Computed values

| Crystal | Space group | System | Theory | Remark | Result |
|---|---|---|---|---|---|
| Ga2Al2As3Sb | Cmm2 | uniaxial [010] strain of +2% | GGA-PBEsol | - | strain-induced change in total energy 2.856 meV atom⁻¹; applied uniaxial stress (σ > 0 for tension) 1.871 GPa |
| 2H-WS2 | - | uniaxial [1-100] strain of +1% | rev-vdW-DF2 | - | strain-induced change in total energy 1.132 meV atom⁻¹; applied uniaxial stress (σ > 0 for tension) 2.232 GPa |
| CaHgO2 | R-3m | +4.5% axial strain along [11-20] at fixed cross-section | GGA-PBEsol | - | strain-induced change in total energy 9.377 meV atom⁻¹; applied uniaxial stress (σ > 0 for tension) 3.861 GPa |
| tetragonal perovskite PbTiO3 | - | +3% (100) biaxial strain | GGA-PBEsol | - | strain-induced change in total energy 9.298 meV atom⁻¹; mean in-plane stress (negative in compression) 3.638 GPa |
| NaCl-type MgSe | - | -2.25% axial strain along [111] at fixed cross-section | r²SCAN | - | strain-induced change in total energy 4.432 meV atom⁻¹; applied uniaxial stress (σ > 0 for tension) -3.087 GPa |
| GaAl3PAs3 | Amm2 | -3% (001) biaxial strain | GGA-PBEsol | - | strain-induced change in total energy 15.33 meV atom⁻¹; mean in-plane stress (negative in compression) -3.776 GPa |
| wurtzite BP | P63mc | +1.5% (10-10) biaxial strain | PET-OMAD-S+D3(BJ) (machine-learned potential) | - | strain-induced change in total energy 6.635 meV atom⁻¹; mean in-plane stress (negative in compression) 6.058 GPa |
| AlAs | - | under +3% shear between [001] and [110] | PBEsol+SOC | - | strain-induced change in total energy 3.301 meV atom⁻¹; shear stress 1.538 GPa |
| SeTe2 | P1 | under biaxial strain of +1% in the (001) plane, other dimensions fixed | rVV10 | - | strain-induced change in total energy 1.627 meV atom⁻¹; mean in-plane stress (negative in compression) 0.780 GPa |
| Ca2SnTe3 | Immm | +2% axial strain along [010] at fixed cross-section | GGA-PBEsol | - | strain-induced change in total energy 3.884 meV atom⁻¹; applied uniaxial stress (σ > 0 for tension) 1.896 GPa |
| Hf2Mn3Ir | R-3m | -2% biaxial strain in the (11-20) plane | optPBE-vdW | not the ground state; doubtful | strain-induced change in total energy 13.24 meV atom⁻¹; mean in-plane stress (negative in compression) -7.191 GPa |
| Cd5ZnSSe5 | R3 | +0.5% (0001) biaxial strain | GGA-PBEsol | - | strain-induced change in total energy 0.377 meV atom⁻¹; mean in-plane stress (negative in compression) 0.455 GPa |